DFT results

1. gas-phase dissociative electron attachment e⁻ + SnMeI → SnI⁻ + CH3: CCSD(T)//ωB97X-D3(BJ) (remark: not checked against measurements) thermochemical threshold at 0 K 0.77 eV
2. appearance of Cd⁺ from gas-phase CdH under electron impact (co-products: H + 2 e⁻): ωB97M-V//ωB97X-D3(BJ) (remark: not checked against measurements) thermochemical threshold at 0 K 9.62 eV
3. the gas-phase ion-pair formation e⁻ + GaH(NMe2) → GaH⁺ + NMe2⁻ + e⁻: ωB97M-V//ωB97X-D3(BJ) (remark: not checked against measurements) thermochemical threshold at 0 K 9.52 eV
4. gas-phase dissociative electron attachment e⁻ + RhCp(C2Me2)(CO) → Rh(C2Me2)(CO) + Cp⁻, C2Me2: 2-butyne: PBE0-D3(BJ)//ωB97X-D3(BJ) (remark: not checked against measurements) thermochemical threshold at 0 K 1.59 eV
5. the gas-phase dissociative electron attachment e⁻ + CoCl2(C2H4) → CoCl(C2H4) + Cl⁻: r²SCAN-D4//ωB97X-D3(BJ) (remark: not checked against measurements) thermochemical threshold at 0 K -0.73 eV
6. the gas-phase ion-pair formation e⁻ + Ti(OiPr)4 → Ti(OiPr)3⁺ + OiPr⁻ + e⁻: PBE0-D3(BJ)//ωB97X-D3(BJ) (remark: not checked against measurements) thermochemical threshold at 0 K 8.66 eV
7. gas-phase DEA reaction e⁻ + PtO → Pt + O⁻: r²SCAN-D4//ωB97X-D3(BJ) (remark: not checked against measurements; includes a large, rough spin-orbit shift; a ground state's spin is unsure) thermochemical threshold at 0 K 3.13 eV
8. the gas-phase ion-pair formation e⁻ + SnMeF3 → SnF3⁻ + CH3⁺ + e⁻: B2GP-PLYP-D3(BJ)//ωB97X-D3(BJ) (remark: not checked against measurements) thermochemical threshold at 0 K 8.61 eV